DFT results

LDA run on InNbO3 in R-3, freestanding sheet, 4 monolayers finished: computed E_g = 0.72 eV
HISS run on NiCu3 in I4/mmm finished: computed E_g = 0.00 eV [lab value: Cu0.75Ni0.25 (alloy, Fm-3m): band gap 0 eV (metallic, no gap)]
LDA run on (110)-oriented LiGaSi surface in F-43m, 22.6 Å slab finished: computed E_g = 0.00 eV
HISS+SOC run on Mg4PdBi, (001) slab, slab thickness of about 10 Å, indexed in the ordered cell, Mg atoms nearest the surface replaced with Cd finished: computed E_g = 0.00 eV